Computed values

DFT-r2SCAN gives BaN4 (space group P-1, no. 2) an interband ε2 (0.5 eV) of 37, an interband ε2 (0.75 eV) of 25, an interband ε2 (1 eV) of 14, an interband ε2 (1.25 eV) of 9.0, an interband ε2 (1.5 eV) of 4.9 and an interband ε2 (2 eV) of 3.3.